Sr2SeH2 [No. 139] | BEEF-vdW | lowest optical phonon frequency at Γ (imaginary shown as negative): 84.53 1/cm
Zr4C3O [No. 65], on the lattice of Ti4C3O | r2SCAN meta-GGA | electronic density of states near the Fermi level (within about 0.2 eV): 0.193 states/eV per atom